Simulation summary

intermetallic La8CoPd3 (R-3m); PBEsol; mass per unit volume: 7.038 g cm⁻³; average nearest-neighbor distance ⟨d_NN⟩: 2.800 Å; length of lattice vector a: 8.637 Å; c-axis lattice parameter: 16.32 Å; average nearest-neighbor distance around Pd (CN = 6): 2.924 Å; average nearest-neighbor distance around Co (CN = 6): 2.754 Å
CaF2 (Fm-3m), Ta substituting for Ca, 1 in 8; r²SCAN+rVV10; substitution energy E_sub: 8.80 eV
Mg3Si2 (magnesium silicide) (P4/mbm), As-on-Si substitution (As_Si), 1 in 16; optPBE-vdW; mean density of states in a window of roughly ±0.4 eV centred on E_F: 0.311 states/eV per atom
Rh4Zn3Sb (I4/mmm), Si substituting for Sb, 1 in 4; PBEsol; mean density of states in a window of roughly ±0.4 eV centred on E_F: 0.266 states/eV per atom
MgZnAl4O8 (R3m), neutral Al vacancy (4-fold site), 56-atom cell; r2SCAN; computed largest energy gap near the Fermi level: 4.368 eV; computed highest occupied to lowest unoccupied eigenvalue gap: 0.000 eV
La4GaSb (lanthanum gallium antimonide) (C2/c); optB88-vdW; mean density of states in a window of roughly ±0.4 eV centred on E_F: 1.161 states/eV per atom
Sc4Pd2Al (R-3m), (0001) surface, 22.0 Å film; MS-B86bl (remark: doubtful: the cell isn't fully relaxed); E_vac − E_F: 2.57 eV
Ca2ScPd3As4 (P-4m2), neutral Pd vacancy (8-fold site), 40-atom cell; HSE06; mean density of states in a window of roughly ±0.4 eV centred on E_F: 0.337 states/eV per atom
Na3InCl6 (sodium indium chloride) (R-3), Te-on-Cl substitution (Te_Cl), 1 in 18; PBEsol; substitution energy E_sub: 3.22 eV
Fe2Ge (I4/mmm), (101) surface, 11.3 Å film; r2SCAN; average nearest-neighbor distance ⟨d_NN⟩: 2.466 Å; slab thickness between the outermost nuclei: 10.10 Å; shortest interatomic distance d_min: 2.383 Å
W3Mo2S5Se5 (Cm), free-standing 2D crystal, 2 layers; HSE06+D3(BJ) (remark: doubtful); EA: 3.72 eV
Bi2S3 (bismuth sulfide) (P-1), neutral S vacancy (V_S) (5-fold site), 30-atom cell, S-rich; r2SCAN; defect formation enthalpy ΔH_f: 2.12 eV
intermetallic Mn8BeSn15 (Imm2); HSE06; mean density of states in a window of roughly ±0.4 eV centred on E_F: 0.421 states/eV per atom; spin polarisation near the Fermi level: -33.04 %; largest atomic spin magnetic moment: 3.727 Bohr magnetons
intermetallic Y4AuCu2Zn (R-3m); HSE06; mean density of states in a window of roughly ±0.2 eV centred on E_F: 0.535 states/eV per atom
MgHf3N4 (magnesium hafnium nitride) (Pm-3m), neutral N vacancy (V_N) (next to 6 Hf), 32-atom cell, from the pure elements; r2SCAN (remark: doubtful); defect formation enthalpy ΔH_f: 3.95 eV
Ba2BiTaO6 (barium bismuth tantalum oxide) (R-3), Lu-on-Ta substitution (Lu_Ta), 1 in 4; r²SCAN+rVV10 (remark: doubtful); net μ_spin per cell: 1.921 Bohr magnetons